An O atom (bonded to 3 Ga at 1.85 to 2.02 Å) in amorphous InGaZnO4 (cooled at 270 K/ps) (defect-free, quenched sample 4) was studied in LAK on r²SCAN geometries (remark: such values missed their lab check; a learned potential made the glass), where its quadrupole coupling C_Q of ¹⁷O equals 4.23 MHz.